Formula, System, Method, Remark, Q_Bader of N (ground state) [e], "Bader atomic charge q(N) in the core-hole final state, hole charge counted [e]"
β-Si3N4(0001) with 6.0 NH2 and 6.0 NH per nm², "surface N atom (bonded to Si, and to Ta of the adsorbate; accepting an H bond from N; level with the adsorbate-free surface's top heavy atom) beside the adsorbed product of the step N-TaCl4* + NH3 → N-TaCl3(NH2)* + HCl (earlier: TaCl5 binds at N-H and loses Cl as HCl), coverage 0.67 per nm²", r²SCAN on r²SCAN+rVV10 geometries, the product may have lower forms, -1.68, -1.36